compound; symmetry; system; method; remark; CBM effective mass [m₀]
orthorhombic chromium vanadate; -; +1.6% biaxial strain in the (010) plane; GGA-PBEsol; not the ground state; 0.97
InAlSb2; P-4m2; -0.5% uniaxial strain along [100]; GGA-PBE; -; 0.03
Si5GeN8; Pm; -; LDA; -; 0.51
Pb4GeSeTe4; R3m; +1.6% biaxial strain in the (0001) plane, other dimensions held; GGA-PBEsol; doubtful; 0.85
LiZnNbO4 (lithium zinc niobate); P4_122; +1.6% uniaxial strain along [001], other dimensions held; vdW-DF-cx; -; 0.94
BaSrTi2O6 (BST50); I4mm; +3% shear strain between [001] and [100]; mBJ; -; 1.10
w-aluminum nitride; -; -0.8% biaxial strain in the (10-10) plane; WC; -; 0.30
strontium aluminum tin oxide SrAl2SnO6; I-42m; at 2 GPa; r²SCAN; -; 0.38
ScSi2NbO8; I-4m2; on the lattice of LuSi2NbO8; RPBE; -; 2.17
Ba3SnS5; I4/mcm; -; GGA-PBEsol; -; 0.64
Al3P2As; Imm2; -; GGA-PBE; doubtful; 0.32
Cd3ZnSeTe3; R3m; at 1.5 GPa; SCAN; -; 0.09
Cd3ZnSe2Te2; Cm; -3% uniaxial strain along [001]; GLLB-SC; -; 0.09
lithium niobium vanadium fluoride Li2NbVF6; R3; -; LDA; doubtful; 2.61
Cd6Se5Te; Cm; +1.6% biaxial strain in the (100) plane, other dimensions held; LDA; doubtful: the gap is so narrow that the bands may be inverted; 0.04
Y4AsO4Cl; P2/m; +0.5% uniaxial strain along [010]; LDA; -; 0.64